According to LDA, BaSrScNbO6 (Cm) (remark: doubtful) has an average electron effective mass of 0.67 mₑ.
At the PBEsol level, B4P2AsSb (P-4m2) (uniaxial strain ε = -1.5% along [001]) shows a computed direct band gap of 0.614 eV.